SnNiAu (P-62m) by DFT-PBEsol => density of states within about 0.2 eV of the Fermi energy 0.530 states/eV per atom